## NbGe in Immm
r²SCAN results
transverse speed of sound in a polycrystal: 3.125 km/s
elastic Debye temperature: 398.8 K

## ordered InP0.2Sb0.8 in I-4, at 3 gigapascals
CAM-B3LYP results
calculated band gap: 2.8 eV

## WRh2 in I4/mmm
HSE12s results
lowest optical phonon at the zone centre (negative if imaginary): 139.3 cm⁻¹

## Al2Ga4SbPAs4 in Cm
r²SCAN results
formation energy: -0.5 eV per atom

## CuAu5In2 in Pmm2, -2% (010) biaxial strain
r²SCAN results
longest distance from In to its first shell of neighbours: 3.127 Å
strain normal to the (010) plane: 4.060 %

## RuNi3Al4 in P4/mmm
r²SCAN results
volume: 12 Å³ per atom

## BiAsTe3 in R3m
HISS+SOC results
calculated smallest direct gap: 0.198 eV

## V6CrOsRu4 in Immm
HSE results
formation energy: -0.3 eV per atom